Simulation summary

| Crystal | Space group | System | Functional | Work function [eV] |
|---|---|---|---|---|
| PtCoZr₄ | P4/mcc | (110) surface plane, 9.1 Å film | HSE06 | 3.26 |
| W₄Nb | C2/m | (100) surface plane, 6.5 Å film | r2SCAN | 4.31 |
| AlBaGeF | P4/nmm | (101) surface plane, 7.7 Å film | PBEsol | 2.28 |
| Ba2SrMg | P4/mmm | (110) surface, 9.2 Å film | HSE06 | 2.53 |